tetragonal MgCd2ZnTe4 in I-4, #82 / r²SCAN+rVV10 / density: 5.23 g/cm³ / energy above competing phases: 7 meV/atom / cohesive energy: 2.65 eV/atom
cubic LaIrSi in P213, #198, (110) face / DFT-r2SCAN / work function: 2.67 eV
monoclinic GaAlO3 / r²SCAN+rVV10 / formation energy: -2.73 eV per atom
CuGa2AsTe2 in I-4m2, (100) surface, against: water / HSE06, as a correction to r²SCAN+rVV10 / ionisation energy by HSE06: 4.85 eV / electron affinity by HSE06: 3.75 eV
monoclinic ZnNiTe3O8 in C2, #5 / r²SCAN+rVV10 / volume: 14.1 Å³ per atom
monoclinic YAlSe3 in Pm, #6 / r²SCAN+rVV10 / density: 4.22 g/cm³ / energy above competing phases: 25 meV/atom / cohesive energy: 4.81 eV/atom
cubic In31SnN32 in Pm-3m, #221 / r²SCANh / formation energy: 0.09 eV per atom
CaNi2Al in P63/mmc / DFT-r2SCAN / shear modulus: 34 GPa / Young's modulus: 87 GPa
triclinic HoAu3(NO2)4(NO3)16 in P-1, #2, (010) face / r²SCAN+rVV10 / surface energy: 0.24 J/m²
triclinic Nd2Mo4O15 in P-1, #2 / DFT-HSE06 / density: 4.52 g/cm³ / energy above competing phases: -1 meV/atom
Ba2PbO3 in P-1 / DFT-r2SCAN / formation energy: -2.27 eV per atom
tetragonal Ga2BiTe in P4/mmm, #123 / r²SCAN+rVV10 / theoretical band gap: 0.00 eV
Ba3Ir(CN)3 in P63/m / DFT-HSE06 / volume: 21.4 Å³ per atom
tetragonal AcGaN in P4/nmm, #129, neutral missing N atom / DFT-r2SCAN / change of the net moment by a vacancy: 0.00 μB
orthorhombic Mg3V2O8 in Cmce, #64, ion: Ag, by: interstitial, directions: 1 / HSE06 (on a learned potential's structures, which DFT didn't relax again where its forces were small, with any size correction from that potential's own relaxations, and in HSE06's lattice) / migration barrier for interstitial Ag along the easiest path, by HSE06: 1.294 eV
tetragonal Pt4Cu3Si in I4/mmm, #139 / DFT-r2SCAN / shear modulus: 68 GPa / Young's modulus: 184 GPa